First-principles data

compound & case & theory & remark & result \\
\hline
the reaction CH3F* → CH3* + F* on W(110) & - & harmonic transition-state theory on optB88-vdW//rev-vdW-DF2 & the same calculation in rev-vdW-DF2 missed its lab check on barriers & log10 k$_{fwd}$ (s⁻¹) at 200 °C 6.3; log10 k$_{fwd}$ (s⁻¹) at 300 °C 7.5; log10 k$_{fwd}$ (s⁻¹) at 400 °C 8.4; log10 k$_b$ (s⁻¹ per site, unit coverages) at 300 °C -10.7; log10 of the reactive sticking coefficient at 300 °C -4.4 \\
gaseous InO(OH)⁻ & doublet, anion of: hydroxooxoindium & ωB97X-D3(BJ) & - & net Hirshfeld charge on the In atom 0.08 e; Hirshfeld charge of the lone O atom attached to the central In atom -0.64 e; Hirshfeld charge on the hydroxyl group -0.45 e; Hirshfeld spin population on the In atom 0.41; integrated spin density on the monoatomic O ligand of the central In (Hirshfeld partitioning) 0.54; integrated spin density on the OH ligand (Hirshfeld partitioning) 0.05 \\
F_O in amorphous In-Ga-Zn-O (In:Ga:Zn = 4:1:1) & where the host O had bonds of 2.02 Å to Zn and 2.16, 2.16 and 2.39 Å to In, Fermi level at the bottom of the conduction band, with respect to 1/2 F$_2$ and 1/2 O$_2$ & DD-PBE0 & a learned potential made the glass; not checked against measurements; one site in one model & ΔE$_f$ (charge +1) -1.01 eV; ΔE$_f$ (charge -1) 0.00 eV \\
the aqueous cleavage of the Si-O bond of Si(OSiH3)2(CH3)-OSiH3 (a cluster model of a low-k organosilicate) by H2PO4⁻ & 3 further explicit waters, etchant at 1 mol/L, associative path & ωB97M-V/C-PCM//B3LYP-D4 & this method missed its lab check & Δ‡G at 25 °C (greatest increase from the reactants or any preceding local minimum) 66.9 kJ mol⁻¹; lg(k/s⁻¹) per bond from Eyring theory at 25 °C and c(etchant) = 1 mol/L 1.1 \\